Simulation summary

r²SCAN run on Sc2RuNi (space group Fm-3m), (110) slab, 4.4 Å thick film finished: average nearest-neighbor distance = 2.575 Å, vertical distance between the film's topmost and bottommost nuclei = 2.357 Å, shortest interatomic distance = 2.572 Å
r²SCAN run on CaZn3Ge2 (space group C2/m), (100) slab, 7.2 Å thick film finished: average nearest-neighbor distance = 2.561 Å, vertical distance between the film's topmost and bottommost nuclei = 4.900 Å, shortest interatomic distance = 2.381 Å
PBEsol run on TbNi2B2C (space group I4/mmm), (100) slab, 7.0 Å thick film finished: average nearest-neighbor distance = 1.819 Å, vertical distance between the film's topmost and bottommost nuclei = 5.415 Å, shortest interatomic distance = 1.456 Å
r²SCAN run on CuAsO4 (space group I41md), (110) surface, 6.7 Å film finished: average nearest-neighbor distance = 1.800 Å, vertical distance between the film's topmost and bottommost nuclei = 6.330 Å, shortest interatomic distance = 1.724 Å
PBEsol run on LaFeO3 (space group R-3c), (11-20) slab, 8.2 Å thick film finished: average nearest-neighbor distance = 1.980 Å, vertical distance between the film's topmost and bottommost nuclei = 7.378 Å, shortest interatomic distance = 1.843 Å
r²SCAN run on W5Mo (space group C2/m), (110) slab, 12.0 Å thick film finished: average nearest-neighbor distance = 2.657 Å, vertical distance between the film's topmost and bottommost nuclei = 10.61 Å, shortest interatomic distance = 2.563 Å
r²SCAN run on Ca4Pt3Ag (space group R-3m), (10-10) slab, 5.7 Å thick film finished: average nearest-neighbor distance = 2.815 Å, vertical distance between the film's topmost and bottommost nuclei = 4.661 Å, shortest interatomic distance = 2.697 Å
r²SCAN run on NbNi2Al5 (space group I4/mmm), (100) slab, 5.9 Å thick film finished: average nearest-neighbor distance = 2.466 Å, vertical distance between the film's topmost and bottommost nuclei = 4.168 Å, shortest interatomic distance = 2.325 Å
PBEsol run on CoPt2Ni, (100) film, about 9 Å thick ({110} on the underlying tetragonal axes), with Pd for the outermost Pt finished: average nearest-neighbor distance = 2.544 Å, thickness between the outermost atoms = 7.584 Å, minimum distance d_min from a substitution site to any atom in the rest of the slab = 2.597 Å
r²SCAN run on Y2RhZn6 (space group P-3m1), (11-20) slab, 11.1 Å thick film finished: average nearest-neighbor distance = 2.609 Å, vertical distance between the film's topmost and bottommost nuclei = 10.78 Å, shortest interatomic distance = 2.455 Å
HSE06 run on CaTl2Br4 (space group C2/m), (100) surface, 18.3 Å film finished: average nearest-neighbor distance = 2.992 Å, vertical distance between the film's topmost and bottommost nuclei = 16.76 Å, shortest interatomic distance = 2.868 Å
r²SCAN run on Fe2CoNi2 (space group R-3m), (10-11) slab, 8.6 Å thick film finished: average nearest-neighbor distance = 2.388 Å, vertical distance between the film's topmost and bottommost nuclei = 7.267 Å, shortest interatomic distance = 2.357 Å